| compound | space group | theory | volume [Å³/atom] |
|---|---|---|---|
| Ba₂PdCuP₂ | P6̄m2, #187 | vdW-DF-cx | 23.2 |